Within r2SCAN, orthorhombic TiWO5 (Amm2) (-3% (010) biaxial strain) is found to have a density of states within about 0.2 eV of the Fermi energy of 0.070 states/eV per atom and a mean in-plane stress σ∥ (positive = tensile) of -16.31 GPa.
stibnite Sb2S3 (Pnma) was studied in HSE06+D3(BJ), where its calculated energy gap equals 1.83 eV. When it is measured, the band gap is 1.7 eV (antimonite).
Within r²SCAN+D3(BJ), rhombohedral CdGeO3 (R-3c) is found to have a directional harmonic mean hole mass ⟨1/mh*⟩⁻¹ of 1.931 m_e.
Within HSE12s+SOC, tetragonal PtPd2Au (P4/mmm) (+3% (001) biaxial strain) is found to have a volume per atom of 15.7 Å³/atom.
trigonal Co4Pd3Ni3 (P3m1) ([11-20] axis strained uniaxially by +2%) was studied in PBEsol, where its average lateral strain equals -0.615 %.
Within HSE06+D3, orthorhombic BiNS2Cl6 (Immm) is found to have a calculated minimum direct band gap of 1.706 eV.
AgC2N3 (Pnma) (at 8 GPa) was studied in r2SCAN, where its maximum distance from C to its first-shell neighbors equals 1.284 angstrom and its dilatation ΔV/V equals -20.59 %.
orthorhombic Cr2Ni3Ir3 (Fmmm) was studied in r2SCAN, where its density of states within about 0.2 eV of the Fermi energy equals 1.039 states/eV per atom, its spin polarisation of the electronic states near the Fermi level equals 55.87 % and its maximum local spin moment equals 2.552 μB.
gurimite (Ba3V2O8) was studied in HSE06, where its calculated minimum direct band gap equals 5.622 eV. When Ba3V2O8 (R-3m) is measured, the optical gap is 4.0 eV (rhombohedral, fundamental absorption boundary, optical absorption).
Within Hartree-Fock, trigonal Cd3Hg2ZnTe6 (P3m1) (+1.6% (0001) biaxial strain) is found to have a calculated energy gap of 6.32 eV.
Ti2Ru (P-3m1) was studied in vdW-DF, where its density of states within about 0.2 eV of the Fermi energy equals 0.966 states/eV per atom, its spin polarisation of the electronic states near the Fermi level equals -3.73 % and its maximum local spin moment equals 0.899 μB.
rhombohedral Hf3W2C2N3 (R3m) was studied in optB88-vdW, where its density of states within about 0.2 eV of the Fermi energy equals 0.417 states/eV per atom.